Simulation summary

## PaScPb2O6 (R3)
hybrid DFT (HSE06) results
calculated band gap: 3.82 eV

## Lu3S4 (Pm-3m)
DFT (PBE) results
calculated band gap: 0.00 eV

## Tl3CsF4 (R3m)
an optimally tuned hybrid with spin-orbit coupling results
calculated band gap: 4.76 eV

## ZnMnLa (P4/nmm)
DFT (r2SCAN) results
calculated band gap: 0.00 eV